Computed values

When conduction electrons in Cd₂SiO₄ (Fddd, #70) is calculated with HSE06+SOC, the thermopower S with 1e+18 carriers/cm³ at 600 K is -440 μV/K, the thermopower S with 1e+19 carriers/cm³ at 600 K is -247 μV/K and the thermopower S with 1e+20 carriers/cm³ at 600 K is -89 μV/K.
When WMoTeSeS2 (P3m1) (at 300 K) is calculated with r2SCAN+rVV10, the phonon frequency below which 50% of the heat is carried is 85 cm^-1 and the phonon frequency below which 90% of the heat is carried is 135 cm^-1.
When hole transport in CuLa₂SbS₅ (Ima2, #46) is calculated with HSE06+SOC, the highest power factor normalised by the relaxation time at 300 K is 18 ×10¹⁰ W/(m K² s), the highest power factor normalised by the relaxation time at 600 K is 27 ×10¹⁰ W/(m K² s) and the highest power factor normalised by the relaxation time at 900 K is 27 ×10¹⁰ W/(m K² s).
When AlGeSe (R-3m) (at 300 K) is calculated with r2SCAN+rVV10, the phonon frequency below which 50% of the heat is carried for a grain size of 100 nm is 80 cm^-1 and the phonon frequency below which 90% of the heat is carried for a grain size of 100 nm is 140 cm^-1.
We ran r2SCAN+SOC on conduction electrons in VSc₃O₇ (C222₁, #20) and found that its thermopower S with 1e+18 carriers/cm³ at 300 K is -614 μV/K, its thermopower S with 1e+19 carriers/cm³ at 300 K is -418 μV/K, its thermopower S with 1e+20 carriers/cm³ at 300 K is -233 μV/K and its thermopower S with 1e+21 carriers/cm³ at 300 K is -92 μV/K.
We ran r2SCAN+U+rVV10 and HSE06 on NiGa2Cl8 (C2/c) and found that its ε∞ is 2.97, its ionic part of the relative permittivity is 1.45, its optical refractive index is 1.72, its birefringence δ is 0.108, its sub-bandgap reflectance is 0.070 and its electronic polarizability is 25.5 Å³ per formula unit.
When Ga₄Ti₅ (P6₃/mcm, #193) is calculated with r2SCAN meta-GGA (remark: has imaginary modes), the lowest phonon frequency ω_min (imaginary shown as negative) is -45 cm^-1 and the upper limit of the phonon spectrum is 320 cm^-1.
We ran r2SCAN meta-GGA on Zn₂Ba₂As₂O (C2/m, #12) and found that its E above hull is 0.0 meV atom⁻¹, its atomisation energy per atom is 3.63 eV atom⁻¹ and its ρ is 5.95 g/cm3.
We ran r2SCAN+SOC on conduction electrons in cubic pyrochlore Nb₂Ca₂O₇ and found that its highest power factor normalised by the relaxation time at 300 K is 6.4 ×10¹⁰ W/(m K² s), its highest power factor normalised by the relaxation time at 600 K is 19 ×10¹⁰ W/(m K² s) and its highest power factor normalised by the relaxation time at 900 K is 29 ×10¹⁰ W/(m K² s).
When Ag₂SrGeSe₂S₂ (C2, #5) is calculated with r2SCAN meta-GGA, the position of the strongest infrared absorption band is 380 cm^-1, the highest infrared intensity among the vibrational modes is 289 km/mol, the sum of IR intensities is 1655 km/mol and the wavenumber of the highest-lying longitudinal polar phonon is 398 cm^-1.
We ran r2SCAN meta-GGA on Zn2InPN4 (Pmn21) (at 600 K) and found that its a-axis lattice thermal conductivity of a single 100 nm grain is 6.0 W m-1 K-1, its single-grain lattice thermal conductivity κl (b axis, 100 nm grain) is 4.4 W m-1 K-1 and its grain-interior phonon thermal conductivity parallel to c at 100 nm grain size is 6.0 W m-1 K-1.
We ran r2SCAN+SOC on CuInGeSe4 (I-4) (remark: The undoped crystal's own electrons and holes change the coefficient by 10 μV/K or more up to 10¹⁸ per cm³ at 900 K, and the second set's often at heavier doping and lower temperature too. Those values hang on the gap, and on giving electrons and holes the same relaxation time. r2SCAN usually makes a gap too narrow. HSE06 gives these bands a gap of 1.64 eV) and found that its thermoelectric power of the undoped crystal parallel to the a axis at 600 K is -634 μV/K, its thermoelectric power of the undoped crystal parallel to the a axis at 900 K is -442 μV/K, its undoped c-axis Seebeck coefficient at 600 K is -517 μV/K and its undoped c-axis Seebeck coefficient at 900 K is -291 μV/K.
We ran HSE06+SOC on conduction electrons in Ag₃N₅O₆ (Cmc2₁, #36) and found that its thermopower S with 1e+18 carriers/cm³ at 300 K is -684 μV/K, its thermopower S with 1e+19 carriers/cm³ at 300 K is -486 μV/K, its thermopower S with 1e+20 carriers/cm³ at 300 K is -287 μV/K and its thermopower S with 1e+21 carriers/cm³ at 300 K is -92 μV/K.
We ran r2SCAN+rVV10 and r2SCAN on HfAg₄Te₄ (I4̄2m, #121) and found that its averaged LO-phonon energy ELO is 17 meV.
When ScBi₃S₆ (P2₁/m, #11) is calculated with HSE06+SOC, the Seebeck coefficient α at 600 K without doping is -260 μV/K and the Seebeck coefficient α at 900 K without doping is -173 μV/K.
When hole transport in BaInBF₆ (P1, #1) is calculated with r2SCAN+SOC (remark: The holes are so heavy that they may hop rather than move in bands, which the calculation assumes), the thermopower S with 1e+18 carriers/cm³ at 900 K is 817 μV/K, the thermopower S with 1e+19 carriers/cm³ at 900 K is 618 μV/K, the thermopower S with 1e+20 carriers/cm³ at 900 K is 420 μV/K and the thermopower S with 1e+21 carriers/cm³ at 900 K is 220 μV/K.